Computed values

Crystal	Symmetry	Functional	Bulk modulus B [GPa]
Mg2SiSe4	I-42m	PET-OMat-S (machine-learned potential)	28